Calculated properties

GLLB-SC run on In2Ga4PAs5 (Pmm2), -1.2% uniaxial strain along [001] finished: calculated Eg (direct) = 0.733 eV